First-principles data

the gas-phase reaction InHEt2 → InEt2 + H; r2SCAN-D4//PBE0-D3(BJ) (remark: not checked against measurements); bond dissociation enthalpy, ΔH_298 280.9 kJ/mol
gas-phase reaction CoCl2(tmeda) + H2 → CoHCl(tmeda) + HCl, tmeda: tetramethylethylenediamine; ωB97M-V//PBE0-D3(BJ) in PySCF (remark: not checked against measurements); heat of reaction at 298 K (ΔH, negative if exothermic) 168.5 kJ/mol
free-standing (110) slab of tetragonal (P42/nmc) Hf0.5Zr0.5O2 with 6 cation layers, indexed on a 3.6 × 3.6 × 5.2 Å cell, Hf and Zr in alternate planes, 1×2 cell, bare, held to its symmetry; PBEsol on r2SCAN+rVV10 geometries (remark: not checked against measurements); E_rel of the parent crystal (reference: bulk monoclinic P21/c) 106.6 meV per cation
LiIrSn4 (I4/mcm, tetragonal), r2SCAN-relaxed structure; LAK; G/A (ballistic) across (001) 0.250 ×10¹⁵ S/m²; G/A (ballistic) across (100) 0.104 ×10¹⁵ S/m²; G/A (ballistic) across (110) 0.111 ×10¹⁵ S/m²; G/A (ballistic) across (101) 0.168 ×10¹⁵ S/m²; G/A (ballistic) across (111) 0.150 ×10¹⁵ S/m²
α-cristobalite SiO2(101) with 4.9 single silanols per nm², reaction O-Hf(C5H5)(NMe2)(OH)* + H2O → O-Hf(C5H5)(OH)2* + HNMe2 (co-reactant's ligand exchange; following O-H* + HfCp(NMe2)3 → O-Hf(C5H5)(NMe2)2* + HNMe2 and then O-Hf(C5H5)(NMe2)2* + H2O → O-Hf(C5H5)(NMe2)(OH)* + HNMe2; the grafted Hf is bonded to one O of the surface), 1.63 nm² cell; r2SCAN+rVV10 (remark: this method missed its lab check on barriers); activation energy from the adsorbed state 0.24 eV; E_TS − E(separated reactants) -0.53 eV; activation energy of the reverse reaction starting from the adsorbed products 0.89 eV; effective energy barrier including the desorption step (largest climb from any state to any later state) 0.84 eV
H-terminated GaN(0001) apart from the reaction site, reaction Al(CH3)3(g) + NH2* → NH(Al(CH3)2)* + CH4(g) (exchange with a surface group; the two bonds swap partners) at a surface Ga atom, three-quarters of the surface atoms H-terminated, an adjacent Ga among them, A = 1.05 nm² per cell; r2SCAN+rVV10 (remark: not checked against measurements; other bonds change too; the surface rearranged as it relaxed); activation barrier relative to the start of the reaction pathway 1.79 eV; E_TS − E(separated reactants) -0.61 eV; activation energy of the reverse reaction starting from the adsorbed products 1.41 eV
dissociation of adsorbed SiI3OCH3 into SiI2OCH3* and I* on Si-terminated TaSi2(10-12); rev-vdW-DF2 (remark: this method missed its lab check); forward activation barrier from the adsorbed reactant 0.21 eV; apparent activation energy relative to the gas-phase reactant -0.49 eV
H-terminated Si0.5Ge0.5(100)-(2×1) (one H per dimer atom), reaction SiH4 → SiH3* + H* (opening one of the surface's Si-Ge bonds), slab cell with a surface area of 1.22 nm²; rev-vdW-DF2//r2SCAN+rVV10 (remark: not checked against measurements; one random arrangement of the alloy); reaction energy before product desorption, relative to the separated reactants -0.21 eV